DFT results

At the r2SCAN+rVV10 level, CsAuBr4 [P21/c, no. 14] shows a density of 5.12 g/cm3, a decomposition energy ΔE_d (compound minus competing phases) of -11 meV/atom and a cohesive energy per atom of 2.64 eV/atom.
At the DFT-r2SCAN level, BiTe [P-3m1] shows a density of 7.70 g/cm3, a decomposition energy ΔE_d (compound minus competing phases) of 3 meV/atom, a cohesive energy per atom of 2.50 eV/atom and a DOS at the Fermi level of 0.02 per eV per atom. In experiments on it, the density is 8.16 g/cm³ (tsumoite, measured specific gravity).
According to DFT-PBEsol, CoMnSe2 [I-42d, no. 122] has a density of 5.55 g/cm3 and a DOS at the Fermi level of 0.47 per eV per atom.
At the r2SCAN+rVV10 level, TlVMo3S8 [P63/mmc] shows a density of 4.63 g/cm3, a decomposition energy ΔE_d (compound minus competing phases) of 17 meV/atom and a cohesive energy per atom of 4.80 eV/atom.
According to DFT-r2SCAN, O3-NaCoO2 [R-3m] has a density of 5.10 g/cm3, a decomposition energy ΔE_d (compound minus competing phases) of -52 meV/atom and a cohesive energy per atom of 4.46 eV/atom.
At the DFT-r2SCAN level, lithium hexafluoroarsenate [R-3, no. 148] shows a density of 3.53 g/cm3, a decomposition energy ΔE_d (compound minus competing phases) of -133 meV/atom and a cohesive energy per atom of 3.80 eV/atom.
At the DFT-r2SCAN level, uranium oxyselenide [P4/nmm, no. 129] shows a density of 10.22 g/cm3, a cohesive energy per atom of 6.30 eV/atom and a DOS at the Fermi level of 0.146 per eV per atom. Experimentally, UOSe (P4/nmm) has a density of 10.4 g/cm³ (tetragonal).
At the r2SCAN+rVV10 level, PbThF6 [Pc, no. 7] shows a density of 8.39 g/cm3 and a cohesive energy per atom of 5.65 eV/atom.
According to DFT-PBE, RbNpO4 [Amm2, no. 38] has a density of 5.47 g/cm3, a decomposition energy ΔE_d (compound minus competing phases) of -53 meV/atom and a cohesive energy per atom of 5.52 eV/atom.
According to DFT-r2SCAN, calcium indium sulfide [Imma, no. 74] has a density of 3.90 g/cm3, a decomposition energy ΔE_d (compound minus competing phases) of 45 meV/atom and a cohesive energy per atom of 3.88 eV/atom. Experimentally, CaIn2S4 (spinel, Fd-3m) has a density of 4.1 g/cm³.
At the r2SCAN+U level, MgFeMo2O8 [C2/m, no. 12] shows a density of 4.08 g/cm3 and a decomposition energy ΔE_d (compound minus competing phases) of 11 meV/atom.
At the DFT-PBE level, Re2Be3B [P63/mmc, no. 194] shows a density of 11.99 g/cm3, a decomposition energy ΔE_d (compound minus competing phases) of 179 meV/atom, a cohesive energy per atom of 5.73 eV/atom and a DOS at the Fermi level of 0.36 per eV per atom.
At the DFT-PBE level, AgHgF8 [P-1, no. 2] shows a density of 4.33 g/cm3 and a cohesive energy per atom of 2.06 eV/atom.
According to DFT-r2SCAN, lithium iron nitride [P1, no. 1] has a density of 3.16 g/cm3 and a cohesive energy per atom of 3.67 eV/atom.
According to DFT-r2SCAN, Zr2Cu3Al [P63/mmc] (no spin) has a density of 7.09 g/cm3, a cohesive energy per atom of 4.72 eV/atom and a DOS at the Fermi level of 0.666 per eV per atom.
At the DFT-PBE level, Ge3B4O12 [R3, no. 146] shows a density of 1.33 g/cm3, a decomposition energy ΔE_d (compound minus competing phases) of 15 meV/atom and a cohesive energy per atom of 5.86 eV/atom.
At the DFT-r2SCAN level, mixed-valence perovskite CsAuI3 shows a density of 5.51 g/cm3, a decomposition energy ΔE_d (compound minus competing phases) of -48 meV/atom and a cohesive energy per atom of 2.42 eV/atom.
At the r2SCAN+U+rVV10 level, molybdenum(II) chloride [C2/m, no. 12] shows a density of 3.83 g/cm3 and a decomposition energy ΔE_d (compound minus competing phases) of 140 meV/atom. When MoCl2 (Cmce) is measured, the density is 3.714 g/cm³ (298 K).
According to DFT-PBE, NbMnP [Pnma] has a density of 7.47 g/cm3, a decomposition energy ΔE_d (compound minus competing phases) of -54 meV/atom, a cohesive energy per atom of 5.64 eV/atom and a DOS at the Fermi level of 0.78 per eV per atom.
At the r2SCAN+U level, Hg2Ni3F15 [P1, no. 1] shows a density of 5.81 g/cm3 and a decomposition energy ΔE_d (compound minus competing phases) of 39 meV/atom.
At the r2SCAN+rVV10 level, CsMn3FeAs3 [Pmm2] shows a density of 5.37 g/cm3, a decomposition energy ΔE_d (compound minus competing phases) of 27 meV/atom, a cohesive energy per atom of 3.64 eV/atom and a DOS at the Fermi level of 0.08 per eV per atom.
At the DFT-r2SCAN level, LiAgAl2Se4 [I-4, no. 82] shows a density of 4.21 g/cm3, a decomposition energy ΔE_d (compound minus competing phases) of -2 meV/atom and a cohesive energy per atom of 3.72 eV/atom.
According to DFT-PBE, Cs5Au2Bi [Cm, no. 8] has a density of 3.99 g/cm3, a decomposition energy ΔE_d (compound minus competing phases) of 38 meV/atom and a cohesive energy per atom of 1.82 eV/atom.
At the r2SCAN+rVV10 level, Tl2CN2 [P-1] shows a density of 7.60 g/cm3, a decomposition energy ΔE_d (compound minus competing phases) of 83 meV/atom and a cohesive energy per atom of 4.34 eV/atom.
At the DFT-r2SCAN level, ScTa4N5 [R-3m, no. 166] shows a density of 13.11 g/cm3, a decomposition energy ΔE_d (compound minus competing phases) of 76 meV/atom, a cohesive energy per atom of 7.47 eV/atom and a DOS at the Fermi level of 0.10 per eV per atom.
According to DFT-r2SCAN, Li8O(BO3)2 [C2/c] has a density of 2.19 g/cm3, a decomposition energy ΔE_d (compound minus competing phases) of 32 meV/atom and a cohesive energy per atom of 4.95 eV/atom.
According to DFT-r2SCAN, B7C10N3 [P-4m2, no. 115] has a density of 3.24 g/cm3, a decomposition energy ΔE_d (compound minus competing phases) of 232 meV/atom, a cohesive energy per atom of 6.91 eV/atom and a DOS at the Fermi level of 0.10 per eV per atom.
At the r2SCAN+rVV10 level, Ba2CaMoO6 [Fm-3m] shows a density of 5.76 g/cm3, a decomposition energy ΔE_d (compound minus competing phases) of -49 meV/atom and a cohesive energy per atom of 5.99 eV/atom.
At the DFT-r2SCAN level, LiEuF3 [P63/m, no. 176] shows a density of 6.33 g/cm3, a decomposition energy ΔE_d (compound minus competing phases) of 59 meV/atom and a cohesive energy per atom of 4.94 eV/atom.
At the DFT-r2SCAN level, LuTl3 [I4/mmm] shows a density of 12.50 g/cm3, a decomposition energy ΔE_d (compound minus competing phases) of 52 meV/atom, a cohesive energy per atom of 2.77 eV/atom and a DOS at the Fermi level of 0.47 per eV per atom.
According to DFT-r2SCAN, ZrTc2Si [Pnma] (no spin) has a density of 8.35 g/cm3, a cohesive energy per atom of 6.31 eV/atom and a DOS at the Fermi level of 0.42 per eV per atom.
According to r2SCAN+rVV10, MnThO [P4/nmm, no. 129] has a density of 8.29 g/cm3, a cohesive energy per atom of 6.02 eV/atom and a DOS at the Fermi level of 0.413 per eV per atom.